Q: What does r²SCAN+SOC give for neutral Ru on the Y site in LaYRu₄ [F4̄3m, No. 216] (24-atom supercell, elemental reference states)?
A: The E_form is 3.56 eV.

Task: estimate the PET-OMat-S (machine-learned potential) result for a neutral vacancy on the S sublattice (site 4 of 4) in Cu₄MnSi₂S₇ [P1, No. 1] (28-atom supercell, elemental reference states).
Answer: E_form 2.47 eV